When cubic TiPdCuZn [F-43m, #216] is calculated with r²SCAN, the electrons per atom (filled shells, Ti 3d) is 3.0, the band centre from the Fermi level (filled shells, Ti 3d) is -2.03 eV, the electrons per atom (filled shells, Pd 4d) is 9.3, the band centre from the Fermi level (filled shells, Pd 4d) is -3.82 eV, the electrons per atom (filled shells, Cu 3d) is 9.7 and the band centre from the Fermi level (filled shells, Cu 3d) is -3.34 eV. We ran r²SCAN on orthorhombic Ta5Ga2Sb [Fmmm, #69] and found that its electrons per atom (filled shells, Sb 5s) is 1.4, its band centre from the Fermi level (filled shells, Sb 5s) is -11.12 eV, its electrons per atom (filled shells, Sb 5p) is 3.4 and its band centre from the Fermi level (filled shells, Sb 5p) is -4.71 eV. When monoclinic Ag2IrO4 [C2/m, #12] is calculated with r²SCAN, the electrons per atom (filled shells, Ag 4d) is 9.6, the band centre from the Fermi level (filled shells, Ag 4d) is -3.38 eV, the electrons per atom (filled shells, Ir 5d) is 6.3, the band centre from the Fermi level (filled shells, Ir 5d) is -4.63 eV, the electrons per atom (filled shells, O 2p) is 4.9 and the band centre from the Fermi level (filled shells, O 2p) is -4.25 eV. We ran r²SCAN on monoclinic La3CoSn3 [C2/m, #12] and found that its electrons per atom (filled shells, La 5d) is 2.2, its band centre from the Fermi level (filled shells, La 5d) is -1.80 eV, its electrons per atom (filled shells, La 4f) is 0.1, its band centre from the Fermi level (filled shells, La 4f) is -1.45 eV, its electrons per atom (filled shells, Co 3d) is 7.7 and its band centre from the Fermi level (filled shells, Co 3d) is -2.47 eV. We ran r²SCAN on hexagonal TiPtIn [P-62m, #189] and found that its electrons per atom (filled shells, Ti 3d) is 2.8, its band centre from the Fermi level (filled shells, Ti 3d) is -1.92 eV, its electrons per atom (filled shells, Pt 5d) is 8.9, its band centre from the Fermi level (filled shells, Pt 5d) is -3.85 eV, its electrons per atom (filled shells, In 5s) is 1.1 and its band centre from the Fermi level (filled shells, In 5s) is -6.65 eV. We ran r2SCAN+rVV10 on RbLiSnO2 [C2/m] and found that its electrons per atom (filled shells, Rb 4p) is 5.9, its band centre from the valence band top (filled shells, Rb 4p) is -10.65 eV, its electrons per atom (filled shells, Sn 5s) is 1.4, its band centre from the valence band top (filled shells, Sn 5s) is -4.50 eV, its electrons per atom (filled shells, Sn 5p) is 1.4 and its band centre from the valence band top (filled shells, Sn 5p) is -2.29 eV. We ran r2SCAN+U+rVV10 on trigonal Rb3AgMn2Br8 [P-3m1, #164] and found that its electrons per atom (filled shells, Br 4p) is 5.7 and its band centre from the valence band top (filled shells, Br 4p) is -2.07 eV. We ran r²SCAN on ullmannite-type PdSbSe and found that its electrons per atom (filled shells, Se 4p) is 4.5 and its band centre from the Fermi level (filled shells, Se 4p) is -3.70 eV. When tetragonal La2GaBi4 [P-4m2, #115] is calculated with r2SCAN+rVV10, the electrons per atom (filled shells, La 5d) is 2.1, the electrons per atom (filled shells, La 4f) is 0.2, the band centre from the Fermi level (filled shells, La 4f) is -1.44 eV, the electrons per atom (filled shells, Ga 4s) is 1.2, the band centre from the Fermi level (filled shells, Ga 4s) is -6.96 eV and the electrons per atom (filled shells, Ga 4p) is 2.0. When monoclinic La4RhPtTe2 [P2/m, #10] is calculated with r2SCAN+rVV10, the electrons per atom (filled shells, Pt 5d) is 8.9, the band centre from the Fermi level (filled shells, Pt 5d) is -3.67 eV, the electrons per atom (filled shells, Te 5s) is 1.6, the band centre from the Fermi level (filled shells, Te 5s) is -11.41 eV, the electrons per atom (filled shells, Te 5p) is 4.4 and the band centre from the Fermi level (filled shells, Te 5p) is -3.08 eV. We ran r²SCAN on Sr3MoN4 [Pbca] and found that its electrons per atom (filled shells, Mo 4d) is 3.9, its band centre from the valence band top (filled shells, Mo 4d) is -3.01 eV, its electrons per atom (filled shells, N 2p) is 4.4 and its band centre from the valence band top (filled shells, N 2p) is -1.49 eV. When ErH3 [Fm-3m] is calculated with r²SCAN, the electrons per atom (filled shells, Er 5d) is 2.1, the band centre from the Fermi level (filled shells, Er 5d) is -5.99 eV, the electrons per atom (filled shells, H 1s) is 1.1 and the band centre from the Fermi level (filled shells, H 1s) is -6.18 eV.